DFT results

zinc-blende AlAs, (110)-oriented surface, film thickness 6.0 Å by DFT-HSE06 => calculated band gap 0.97 eV [measured: bulk AlAs (cubic, F-43m): band gap = 2.16 eV (indirect)]
LiCl (P63mc), (10-10) surface, 6.8 Å film by DFT-r2SCAN => calculated band gap 6.58 eV [measured: bulk LiCl (rock salt, Fm-3m): band gap = 9.4 eV (mostly low-temperature values)]
Ge1 N4 Si2 (P2$_1$/m), (010)-oriented surface, film thickness 7.4 Å by DFT-HSE06 => calculated band gap 2.19 eV
Al1 As3 Ga1 In1 (Imm2), (100)-oriented surface, film thickness 4.1 Å by HSE06@PBE => calculated band gap 2.14 eV